Simulation summary

PBEsol+DMFT predicts that cubic intermetallic TiFe₅ (F-43m, cubic) has a long-time d-shell moment in the paramagnet (maximum over sites) of 2.488 μB and a largest equal-time local magnetic moment of any d shell of 2.752 μB.